rVV10 predicts that ordered Al0.25Ga0.75SnS [Pm] (remark: doubtful: the cell's symmetry or starting geometry may have kept it from a lower structure) has a min. Sn–1NN distance of 2.722 Å and a longest Sn bond length in the first coordination shell of 2.836 Å.
r2SCAN meta-GGA predicts that Rb3TaTe4 [I-43m] (+3.6% biaxial strain in the (001) plane) has a CBM effective mass of 0.85 m0.
HLE17 gives oxammite (C2H10N2O5) (ε_biax = +2.4% in the (100) plane, all other strains zero) a computed minimum vertical band gap of 4.151 eV.
TPSSh gives CuMnGaS3 [P1] (↑↑↓↓) a magnetization M of 0.00 μB/atom.
r2SCAN meta-GGA predicts that ordered Hf0.25Ti0.75O2 [Cm] ((100) plane strained biaxially by -1%) has an a-axis length of 10.66 Å, a b of 3.807 Å, a unit cell dimension c of 7.579 Å, a calculated density of 5.194 g/cm^3, a mean nearest-neighbour (NN) spacing of 1.933 Å and a min. Hf–1NN distance of 1.982 Å.
rMS-RPBEl predicts that ordered W0.5Mo0.5Pt [P4/mmm] has an E_form of -0.28 eV/atom.
SevenNet-0 (machine-learned potential) predicts that BaCuSnF6 [C2] has a cell volume per atom of 18.8 Å^3/atom.
vdW-DF3-opt2 gives Ti3NbSiC2 [Cmcm] an E_form of -0.83 eV/atom.
SOGGA gives Gd2S2Te [P-3m1] an E_form of -1.88 eV/atom.
r2SCAN meta-GGA gives SrPtPb [P2_13] ((001) plane strained biaxially by +1.5%) a cell volume per atom of 30.5 Å^3/atom.
r2SCAN+rVV10 gives WMo3S2Te6 [Imm2] (+1.5% biaxial strain in the (010) plane, other dimensions held) a direction-averaged hole mass mh (harmonic mean) of 1.208 m0, an E(ε) − E(0) of 5.708 meV/atom and a half-trace of the in-plane stress tensor (compression negative) of 2.582 GPa.
DFT (PBEsol) gives ordered HgSe0.5Te0.5 [P-4m2] (P-4m2 configuration, 33% heteroatomic pairs) a computed energy band gap of 0.00 eV.
r2SCAN meta-GGA predicts that HfTe [I4_1md] has a computed energy band gap of 0.00 eV.
HSE06+D3 predicts that ZrPtS4 [P2/c] has a computed energy band gap of 1.88 eV.
When VC (Fm-3m) is measured, the shear modulus is 163 GPa (polycrystal, 298 K). When VC (cubic, Fm-3m) is measured, the Young's modulus is 430 GPa. MACE-MPA-0 (machine-learned potential) predicts that vanadium monocarbide [P-6m2] has a VRH shear modulus G of 115.8 GPa, a Young's modulus E in the Hill approximation of 308.3 GPa, an elastic stiffness c11 of 449.8 GPa, an elastic stiffness c12 of 184.3 GPa, an elastic stiffness c13 of 209.1 GPa and an elastic stiffness c33 of 707.7 GPa.
DFT (PBEsol) gives TiMnIrSn [F-43m] a cell volume per atom of 14.6 Å^3/atom.
r2SCAN0 predicts that C5H10N2O7P2 [P-1] (at 6 GPa) has a computed energy band gap of 7.15 eV.
PET-OMat-S (machine-learned potential) gives Ti6VCrMn8 [I4/mmm] a cell volume per atom of 12.8 Å^3/atom.
mTASK gives Mg4ZnCdO6 [C2] (+2% uniaxial strain along [010]) a computed energy band gap of 3.75 eV.
r2SCAN meta-GGA gives LaMn2SiN [Cmcm] (-0.75% uniaxial strain along [100]) a cell volume per atom of 16.0 Å^3/atom.
r2SCAN meta-GGA gives RhPtAl2 [Fm-3m] (fixed RhNiAl2 cell) a density of states N(E) averaged over approximately EF ± 0.2 eV of 0.583 states/eV per atom, a mean carrier speed at the Fermi energy of 5.168 10⁵ m/s, an elastic stiffness c11 of 267.5 GPa, an elastic stiffness c12 of 335.7 GPa and an elastic stiffness c44 of 150.6 GPa.
DFT-LDA gives PbCd2Se2Te [P3m1] (fixed PbMg2Se2Te cell) a density of states N(E) averaged over approximately EF ± 0.2 eV of 0.105 states/eV per atom.
DFT-LDA predicts that Cs6BiSbS6 [R3m] (remark: doubtful) has a direction-averaged hole mass mh (harmonic mean) of 1.902 m0.
DFT (PBEsol) gives δ-Al3Ni2 [P-3m1] a density of states N(E) averaged over approximately EF ± 0.2 eV of 0.266 states/eV per atom.